{"formula": "CdSn4Se5", "sg": "I4/m", "case": "(100) surface, 4.7 Å film", "xc": "DFT-HSE06", "remark": "doubtful", "WF [eV]": 4.46}